DFT results

Q: What does DFT (r2SCAN) give for RbMnRuAs2 in I-4m2?
A: The bare intraband plasma frequency ħω_p is 2.97 eV, the smallest principal Drude plasma energy ħω_p is 1.35 eV, the lowest-energy plasmon is 10.93 eV, the percentage of solar radiation absorbed by an opaque slab is 62 %, the daylight transmission at 10 nm thickness is 48 % and the hyperbolic bandwidth is 0.07 eV.

Q: What does DFT (r2SCAN) give for tetragonal SrLa2Ni2 in P4/mbm, No. 127?
A: The bare intraband plasma frequency ħω_p is 2.70 eV, the smallest principal Drude plasma energy ħω_p is 2.61 eV, the lowest-energy plasmon is 10.19 eV, the −Re(ε)/Im(ε) at a wavelength of 633 nm is 0.18, the percentage of solar radiation absorbed by an opaque slab is 41 % and the daylight transmission at 10 nm thickness is 25 %.

Q: What does DFT (r2SCAN) give for Rh3Ga in Imm2?
A: The bare intraband plasma frequency ħω_p is 4.75 eV, the smallest principal Drude plasma energy ħω_p is 3.83 eV, the lowest-energy plasmon is 21.02 eV, the −Re(ε)/Im(ε) at a wavelength of 633 nm is 0.31, the percentage of solar radiation absorbed by an opaque slab is 30 % and the daylight transmission at 10 nm thickness is 14 %.

Task: estimate the DFT (r2SCAN) result for cubic YFe4In in F-43m, No. 216.
Answer: bare intraband plasma frequency ħω_p 2.21 eV, lowest-energy plasmon 14.29 eV, percentage of solar radiation absorbed by an opaque slab 40 %, daylight transmission at 10 nm thickness 24 % and ⟨ε_2^inter⟩ (800–2500 nm) 52

Task: estimate the DFT (r2SCAN) result for tetragonal La2Au3ZnAl4 in P-4m2, No. 115.
Answer: bare intraband plasma frequency ħω_p 4.75 eV, smallest principal Drude plasma energy ħω_p 3.56 eV, lowest-energy plasmon 12.75 eV, −Re(ε)/Im(ε) at a wavelength of 633 nm 0.03, percentage of solar radiation absorbed by an opaque slab 41 % and daylight transmission at 10 nm thickness 29 %

Q: What does DFT (r2SCAN) give for tetragonal Hf3Pd12Cu in P4/mmm, No. 123?
A: The bare intraband plasma frequency ħω_p is 3.58 eV, the smallest principal Drude plasma energy ħω_p is 2.64 eV, the lowest-energy plasmon is 9.49 eV, the percentage of solar radiation absorbed by an opaque slab is 46 %, the daylight transmission at 10 nm thickness is 11 % and the hyperbolic bandwidth is 0.00 eV.

Task: estimate the DFT (r2SCAN) result for Zr3Rh3Zn2 in P63/mcm.
Answer: bare intraband plasma frequency ħω_p 3.91 eV, smallest principal Drude plasma energy ħω_p 3.19 eV, lowest-energy plasmon 14.66 eV, −Re(ε)/Im(ε) at a wavelength of 633 nm 0.15, percentage of solar radiation absorbed by an opaque slab 36 % and daylight transmission at 10 nm thickness 22 %

Task: estimate the DFT (r2SCAN) result for rhombohedral Ta2V3Ge in R-3m, No. 166.
Answer: bare intraband plasma frequency ħω_p 3.27 eV, smallest principal Drude plasma energy ħω_p 3.21 eV, lowest-energy plasmon 20.54 eV, percentage of solar radiation absorbed by an opaque slab 39 %, daylight transmission at 10 nm thickness 16 % and hyperbolic bandwidth 0.00 eV

Q: What does r2SCAN+rVV10 give for tetragonal Sr2IrN in P4/mmm, No. 123?
A: The bare intraband plasma frequency ħω_p is 4.22 eV, the smallest principal Drude plasma energy ħω_p is 1.89 eV, the lowest-energy plasmon is 9.13 eV, the interband absorption edge is 0.34 eV, the percentage of solar radiation absorbed by an opaque slab is 51 % and the daylight transmission at 10 nm thickness is 46 %.

Task: estimate the DFT (r2SCAN) result for tetragonal LaRh2B2C in I4/mmm, No. 139.
Answer: bare intraband plasma frequency ħω_p 4.45 eV, smallest principal Drude plasma energy ħω_p 3.63 eV, lowest-energy plasmon 12.24 eV, percentage of solar radiation absorbed by an opaque slab 47 %, daylight transmission at 10 nm thickness 24 % and hyperbolic bandwidth 0.00 eV

Q: What does DFT (r2SCAN) give for hexagonal CaLaNi2Sb2 in P63/mmc, No. 194?
A: The bare intraband plasma frequency ħω_p is 3.22 eV, the smallest principal Drude plasma energy ħω_p is 1.22 eV, the lowest-energy plasmon is 13.07 eV, the −Re(ε)/Im(ε) at a wavelength of 633 nm is 0.01, the percentage of solar radiation absorbed by an opaque slab is 54 % and the daylight transmission at 10 nm thickness is 44 %.

Q: What does DFT (r2SCAN) give for hexagonal TbCuGe in P63mc, No. 186?
A: The bare intraband plasma frequency ħω_p is 2.55 eV, the smallest principal Drude plasma energy ħω_p is 1.63 eV, the lowest-energy plasmon is 14.94 eV, the −Re(ε)/Im(ε) at a wavelength of 633 nm is 0.33, the percentage of solar radiation absorbed by an opaque slab is 47 % and the daylight transmission at 10 nm thickness is 32 %.